GaSe, doped with 10^17.6 cm⁻³ Zn and 10^20.5 cm⁻³ Te, grown at 900 °C with anion share 1
functional: VASP (PBEsol with hybrid band edges)
common logarithm of the number of holes per cubic centimeter: 15.45
solute supersaturation Δμ: -0.208 eV

GaP doped to 10^18.8 cm⁻³ with beryllium and grown at 1000 °C with the anion chemical potential a fraction 0.5 of the way from the anion-poor to the anion-rich limit
functional: HSE (33% exact exchange) defect energies in mass action
common logarithm of the number of holes per cubic centimeter: 18.80
solute supersaturation Δμ: -0.292 eV

crystal of GaAs with zinc doping of 10^19.08 per cm³, thermally annealed at 475 °C following 475 °C growth at anion share 0.7 under hydrogen at 10^−1 bar
functional: VASP (PBEsol with hybrid band edges)
common logarithm of the number of holes per cubic centimeter: 19.08
acceptor transition level relative to the VBM: 0.0223 eV
base-10 logarithm of the compensating charge per cubic centimeter: 15.61
solute supersaturation Δμ: -0.0946 eV

Si, doped with 10^19 cm⁻³ Ga, grown at 1200 °C
functional: VASP (PBEsol with hybrid band edges)
common logarithm of the number of holes per cubic centimeter: 19.00
solid solubility as log10(atoms/cm³): 20.04
solute supersaturation Δμ: -0.485 eV

B-doped diamond (C) with a dopant concentration of 10^16.3 cm⁻³, annealed at 1100 °C after growth at 1100 °C and a hydrogen pressure of 10^−3 bar
functional: VASP (PBEsol with hybrid band edges)
remark: hydrogen from H2 or its compound with the anion, whichever gives it the lower chemical potential
common logarithm of the number of holes per cubic centimeter: 14.51
solute supersaturation Δμ: -1.01 eV

SnS, doped with 10^19.85 cm⁻³ Na, grown at 470 °C with anion share 0.5
functional: our DFT code (r²SCAN)
common logarithm of the number of holes per cubic centimeter: 19.90
base-10 logarithm of the compensating charge per cubic centimeter: 14.37
solid solubility as log10(atoms/cm³): 20.41
solute supersaturation Δμ: -0.214 eV

MgTe doped to 10^17.65 cm⁻³ with sodium and grown at 325 °C with the anion chemical potential a fraction 1 of the way from the anion-poor to the anion-rich limit
functional: our DFT code (r²SCAN)
common logarithm of the number of holes per cubic centimeter: 15.74
solid solubility as log10(atoms/cm³): 16.09
solute supersaturation Δμ: 0.131 eV

ZnTe doped to 10^17 cm⁻³ with lithium and grown at 900 °C with the anion chemical potential a fraction 0 of the way from the anion-poor to the anion-rich limit
functional: VASP (PBEsol with hybrid band edges)
common logarithm of the number of holes per cubic centimeter: 16.71
base-10 logarithm of the compensating charge per cubic centimeter: 16.5
solid solubility as log10(atoms/cm³): 20.90
solute supersaturation Δμ: -0.794 eV